Calculated properties

formula  system  theory  perpendicular kinetic energy E_⊥ of N at 37.29 fs [eV]  perpendicular kinetic energy E_⊥ of N at 48.36 fs [eV]  perpendicular kinetic energy E_⊥ of N at 57.92 fs [eV]  perpendicular kinetic energy E_⊥ of N at 69.2 fs [eV]
TiN(111), with a full layer of O in the places of the next N  recoil ejection of N from the surface, 18.31 eV primary knock-on atom N, 2.18 Å deeper than the outermost atom, 6 N–Ti bonds to the slab, directed along the normal toward vacuum, 0.93 nm² cell, 0 K, one simulation  r2SCAN molecular dynamics  1.93  1.60  1.64  1.67